{"formula": "Ag2CuMnO4", "sg": "P2/m", "xc": "r2SCAN+U", "zz component of the Cu electric-field-gradient tensor in its principal axis system [×10²¹ V/m²]": 26.7, "EFG asymmetry parameter η at the Cu site": 0.05, "magnitude of e²qQ/h at the Cu site [MHz]": 142, "highest-frequency Cu NQR line [MHz]": 71.1, "zz component of the Mn electric-field-gradient tensor in its principal axis system [×10²¹ V/m²]": -8.48, "EFG asymmetry parameter η at the Mn site": 0.43}